DFT results

formula & space group & functional & energy to promote an f electron to empty band states (Hubbard-I limit) [eV] \\
\hline
SmAg5Sb2 & P4/nmm & DFT (PBEsol) & 5.9 \\
EuSb2O4I & No. 123 & DFT (PBEsol) & 7.8 \\
ULuCN & No. 123 & DFT (PBEsol) & 2.5 \\
AuNi4Yb & No. 216 & DFT (PBEsol) & 4.9 \\
Mo2SmSi2C & No. 123 & DFT (PBEsol) & 5.5 \\
Bi3MgSm5 & No. 193 & DFT (PBEsol) & 5.4 \\
B-type ytterbium oxide & - & DFT (PBEsol) & 7.1 \\
CePt4Al4 & P4/nmm & DFT (PBEsol) & 1.7 \\
NbEuLi2O2N2 & No. 42 & DFT (PBEsol) & 7.6 \\
FeGdSi & No. 129 & DFT (PBEsol) & 7.2 \\
EuOBr (europium oxybromide) & No. 129 & DFT (PBEsol) & 8.3 \\
W3U2Si4 & No. 14 & DFT (PBEsol) & 2.9 \\
CeB2C2 & No. 127 & DFT (PBEsol) & 1.8 \\
Rb2NaGdCl6 & P21/c & DFT (PBEsol) & 9.9 \\
YbOBr & Pmmn & DFT (PBEsol) & 7.8 \\
double perovskite TaPrBa2O6 & No. 12 & DFT (PBEsol) & 4.4 \\